1. Si segregant at the Σ11 (113)[1-10] STGB in fcc Al, solute coverage of one atom per 0.93 nm²: r2SCAN (remark: not checked against measurements) surface segregation energy from a substitutional site in bulk Al, solute left at its as-cleaved site (negative if bound) -0.39 eV